According to transition-state theory with Eckart tunneling on r2SCAN-D4//ωB97X-D3(BJ), the exchange reaction GaH(C2H5)2(g) + SiH4(g) → GaH2(C2H5)(g) + SiH3CH2CH3(g) (remark: not checked against measurements) has a log10(k∞/cm³ molecule⁻¹ s⁻¹) at 100 °C of -28.2, a log10(k∞/cm³ molecule⁻¹ s⁻¹) at 200 °C of -25.2, a log10(k∞/cm³ molecule⁻¹ s⁻¹) at 300 °C of -23.2 and a log10(k∞/cm³ molecule⁻¹ s⁻¹) at 400 °C of -21.8. At the HSE06 ΔSCF on r2SCAN+rVV10 geometries level, an F atom (bonded to Xe) of intact adsorbed XeF2 on bare monoclinic HfO2(-111) (coverage 0.76 per nm²) (remark: not checked against measurements; at best metastable, as a reacted form is lower; less sure, as electrons probably drifted into a level that the hole pulls down) shows a F 1s binding energy shift relative to F bonded to Xe in gas-phase XeF2 of -0.44 eV. According to r2SCAN, a Zn atom (bonded to 4 O; 3.21 Å from the defect) at interstitial H (charge -1; as a hydroxyl; nearest metals Zn at 2.5 Å, Zn at 2.5 Å, Zn at 2.6 Å, Zn at 2.7 Å and In at 2.9 Å) in amorphous In-Zn-O with In:Zn = 1:5 (remark: such values missed their lab check; a learned potential made the glass; it may ionize in a larger cell; metals trap two of the electrons, and in HSE06 such forms are almost never as stable as charge +1; includes a lasting rearrangement of the glass) has a zinc-67 quadrupolar coupling C_Q of 7.9 MHz and an EFG asymmetry parameter η of 0.86. According to rev-vdW-DF2, freestanding monolayer β-antimonene with one adsorbed Ni atom (remark: not checked against measurements) has a defect formation energy in the neutral charge state, with the Ni chemical potential set by fcc Ni of 0.79 eV. According to LAK with a full core hole on r2SCAN geometries, an O atom (of a hydroxyl; neighbours In at 2.25 Å (which has 6 O), In at 2.27 Å (6 O), In at 2.28 Å (6 O); H at 0.983 Å; 0.98 Å from the defect) at interstitial H (charge +1; as a hydroxyl; nearest metals In at 2.8 Å, In at 2.9 Å, In at 2.9 Å, In at 3.0 Å and In at 3.0 Å) in amorphous In-Ga-Zn oxide (In:Ga:Zn = 10:1:1) (1 eV broadening, energy scale calibrated to ZnO's measured peak) (remark: such values missed their lab check; a learned potential made the glass; includes a lasting rearrangement of the glass) has a rising-edge energy at 0.25 Mb in the O K-edge absorption spectrum of 533.46 eV, an O K-edge XAS intensity-weighted average energy (IWAE, 528–548 eV) of 539.43 eV, an E_peak (O K-edge XAS, peak 1 of 4) of 534.9 eV, a photon energy of O K-edge absorption peak 2 of 4 of 537.1 eV, an O K-edge XANES peak position (peak 3 of 4) of 539.7 eV and an energy position of peak 4 of 4 in the O K-edge X-ray absorption near-edge structure of 543.6 eV. At the rev-vdW-DF2 level, the band of the antisymmetric C-H stretch of CH3 bonded to Si (6 modes per cell) at the reacting site after the step O-H* + SiMe3(NMe2) → O-SiMe3* + HNMe2 on AlN(10-10) passivated with one OH group on every outermost Al and one H atom on every outermost N (cell area 0.9 nm²) (remark: the product may have lower forms) shows a harmonic vibrational frequency (intensity-weighted average) of 3000 cm⁻¹. At the r2SCAN with semicore states level, an O atom (bonded to 2 Ga and 1 Zn at 1.86 to 2.12 Å) in amorphous Ga-Zn-O with Ga:Zn = 2:1 (melt-quench model no. 7, without defects) (remark: such values missed their lab check; a learned potential made the glass) shows an electric quadrupole coupling constant C_Q of the O-17 nucleus of 4.36 MHz. At the optB88-vdW//rev-vdW-DF2 level, the elementary step NH3* ⟶ NH2* + H* on an Ir(111) surface precovered with hexafluoroacetylacetonate at 1.9 nm⁻² (1.61 nm² cell, hfac: hexafluoroacetylacetonate) (remark: not checked against measurements; the layer rearranges into a higher form than its reference, and a lower one may exist) shows a ΔE of reaction with adsorbates at infinite separation of 0.53 eV. At the ωB97M-V/SMD//B3LYP-D4 level, the first transition state in the aqueous cleavage of the Sn-O bond of Sn(CH3)2(OH)-OSn(OH)2CH3 (a cluster model of a tin-oxo resist) by HF (3 further explicit waters, etchant at 1 mol/L, a path on which the metal first binds the new group; at this point: Sn-F forms and 3 H transfers) shows a Wiberg bond index of the Sn–O bond to the leaving group of 0.63, an IAO net charge q(Sn) of the central atom of 1.73 e, an intrinsic atomic orbital (IAO) charge of the departing oxygen of -1.01 e and a Wiberg bond index of the forming Sn–F bond of 0.14. At the HISS level, aluminum substituting for zinc paired with lithium substituting for zinc (AlZn–LiZn) in IGZO [#10] (ordered cation arrangement, net magnetization 1 μB (q = +1), 0 μB (q = 0)) (remark: such barriers missed their lab check, and real ones can be far lower) shows a classical electron capture barrier at charge +1 from the configuration coordinate diagram of 0.68 eV. According to DD-PBE0 on HSE06 geometries, iridium substituting for indium (IrIn) in bixbyite indium(III) oxide (charge +3, spin 3/2, on the In site with 6 O at a mean 2.18 Å, about S6 symmetry, nucleus: In with 6 O at 2.09 to 2.38 Å, 3.4 Å from the atom with the most spin, mean of 6 alike) (remark: the isotropic part lacks core polarization) has an indium-115 isotropic HFC constant of -1.51 MHz and a ¹¹⁵In anisotropic HF coupling A_aniso (A∥ = A_iso + 2A_aniso) of 2.86 MHz. According to PBEsol, the band of the rock of CH3 bonded to N (the 3rd highest in wavenumber of 3 such; one mode per cell) at the reacting site after the step SiMe3(NMe2) → SiMe3* + NMe2* on GaN(10-10) (bare) (cell area 1.0 nm²) (remark: not checked against measurements; the product may have lower forms; rough, from few k-points) has an IR intensity per cell summed over both in-plane directions of 0.9 km/mol.